Simulation summary

compound & space group & case & theory & remark & result \\
\hline
Ga2MnV3C2 & P-3m1 & P-3m1 ordering, 17% unlike pairs & DFT (PBEsol) & - & net magnetic moment μ 0.22 μ_B/atom \\
MnPtPdNi & P2/m & - & r2SCAN+rVV10 & - & net magnetic moment μ 1.34 μ_B/atom \\
KNaMnH6 & P42/mmc & - & PBEsol+DMFT & - & largest paramagnetic-state d-shell local moment at long times 3.256 Bohr magnetons; maximum instantaneous local moment of a d shell 3.412 Bohr magnetons \\
Li7Pt & Fm-3m & (001) biaxial strain, ε∥ = +3%, ε⊥ = 0 & MS-B86bl & - & calculated Eg 0.00 eV \\
NiPtFe3Mn & Pmm2 & under 2.5 GPa & PET-OMat-S (machine-learned potential) & - & V/N 11.5 A^3/atom \\
Al2Li3La & P6/mmm & - & DFT (r2SCAN) & doubtful: the cells may differ in a second way, such as a distortion that only some of them made, so their differences needn't come from the stated change & average DOS within approximately ±0.2 eV of the Fermi level 0.646 states/eV per atom \\
BiSbTe & P4/nmm & - & DFT (r2SCAN) & - & average DOS within approximately ±0.2 eV of the Fermi level 0.366 states/eV per atom \\
C4H2N2Te4 & P21/c & under 4.5 GPa & DFT-LDA & - & V/N 14.8 A^3/atom \\
AlCuIrNb & P42/mmc & - & hybrid DFT (HSE06) & - & calculated Eg 0.00 eV \\
Al4Ni5Mn & P4/mmm & - & mBEEF & - & net magnetic moment μ 0.46 μ_B/atom \\
Zn2MnBa2As2O2 & I4/mmm & in the ferromagnetic phase & DFT (PBEsol) & - & V/N 18.5 A^3/atom \\
CaLiBN2 & I-4m2 & - & r2SCAN+rVV10 & - & effective mass of electrons 0.53 m_0 \\
Pt2Co & I41/amd & spin-unpolarized & DFT (r2SCAN) & - & V/N 13.7 A^3/atom \\
ZnCd4Se2Te3 & Cm & - & DFT (PBEsol) & - & directional harmonic mean hole mass ⟨1/mh*⟩⁻¹ 0.420 m_0 \\
β-cristobalite silicon dioxide & I-42d & (100) biaxial strain, ε = +1.2% & optB88-vdW & - & directional harmonic mean hole mass ⟨1/mh*⟩⁻¹ 2.442 m_0 \\
Pt2PdSb2 & R-3m & [11-20] axis strained uniaxially by +1% & DFT (r2SCAN) & - & average DOS within approximately ±0.2 eV of the Fermi level 0.356 states/eV per atom; strain energy Es 0.368 meV per atom; longitudinal stress in uniaxial tension (+) or compression (−) 0.620 GPa \\